Calculated properties

Crystal, Space group, Case, Functional, Result
IrAuSn4, -, "(101)-cut slab, approximately 11 Å thick, {111} in cubic notation, with lead replacing the outermost tin", DFT-PBEsol, N(E) within ~0.2 eV of EF 0.412 states/eV per atom
rhombohedral RuCoNi2, R-3m, -, DFT-r2SCAN, N(E) within ~0.2 eV of EF 1.199 states/eV per atom; mean Fermi speed 3.204 10⁵ m/s; electron spin polarization in an energy window around EF -33.02 %; maximum spin magnetic moment on a single atom 1.966 μ_B
tetragonal ZrVGe, I4/mmm, "(001) surface plane, slab thickness = 14.4 Å", DFT-PBEsol, N(E) within ~0.2 eV of EF 0.668 states/eV per atom
tetragonal ScZr4Cu, P4/mmm, -, DFT-PBEsol, N(E) within ~0.2 eV of EF 1.152 states/eV per atom
tetragonal ScZrRuCo, P4mm, "(110) surface plane, slab thickness = 4.5 Å", DFT-HSE06, N(E) within ~0.2 eV of EF 0.331 states/eV per atom; electron spin polarization in an energy window around EF -8.14 %
tetragonal MgHf2Ir3, P4/mmm, "(101) surface plane, slab thickness = 9.0 Å", DFT-HSE06, N(E) within ~0.2 eV of EF 0.291 states/eV per atom
tetragonal WGe2, I4/mmm, "(101) surface plane, slab thickness = 6.1 Å", DFT-PBEsol, N(E) within ~0.2 eV of EF 0.648 states/eV per atom
tetragonal Co2Cu2Al, I4/mmm, -, BEEF-vdW, N(E) within ~0.2 eV of EF 0.941 states/eV per atom; electron spin polarization in an energy window around EF -57.15 %; maximum spin magnetic moment on a single atom 0.649 μ_B
Eu2O2S, P-3m1, "(10-11) surface, 8.9 Å film", DFT-PBEsol, N(E) within ~0.2 eV of EF 1.588 states/eV per atom; electron spin polarization in an energy window around EF 99.99 %; maximum spin magnetic moment on a single atom 6.151 μ_B
tetragonal Ta4Cr, I4/m, -, DFT-PBEsol, N(E) within ~0.2 eV of EF 1.121 states/eV per atom
Sc3AsTe, P21/m, "(100) surface, 12.8 Å film", DFT-r2SCAN, N(E) within ~0.2 eV of EF 0.915 states/eV per atom
BaSr8Ca4, -, "(100)-cut slab, thickness: approx. 7 Å, indexing: ordered cell, substitution: Eu for outermost Ca", EV93, N(E) within ~0.2 eV of EF 1.242 states/eV per atom; electron spin polarization in an energy window around EF 11.44 %; maximum spin magnetic moment on a single atom 6.783 μ_B